| crystal | case | method | remark | lower bound on the orders of magnitude by which uptake is faster on Co(0001) than on SiO$_{2}$ at 150 °C | lower bound on the orders of magnitude by which uptake is faster on Co(0001) than on SiO$_{2}$ at 250 °C | lower bound on the orders of magnitude by which uptake is faster on Co(0001) than on SiO$_{2}$ at 350 °C | upper bound on log10 of the uptake-rate ratio, Co(0001) to SiO$_{2}$, at 150 °C | upper bound on log10 of the uptake-rate ratio, Co(0001) to SiO$_{2}$, at 250 °C | upper bound on log10 of the uptake-rate ratio, Co(0001) to SiO$_{2}$, at 350 °C |
|---|---|---|---|---|---|---|---|---|---|
| bare Co(0001) as against amorphous SiO$_{2}$ with 4.1 × 10¹⁴ OH/cm² | initial uptake of (benzene)(1,3-cyclohexadiene)ruthenium with no inhibitor, at 10 Pa precursor | transition-state theory on r2SCAN+rVV10 (no better than guessing on published processes) | this method missed its lab check on sticking probabilities; first steps on ideal surfaces, not a film's selectivity; one patch of a glass that a learned potential made; the limits are for a further step that takes 1 s or no time; the slab has a lower form; this approach missed its lab check on selectivity; uptake on Co(0001) may be too high; uptake on SiO2 may be too low | 1.6 | 2.3 | 2.8 | 4.2 | 7.1 | 9.0 |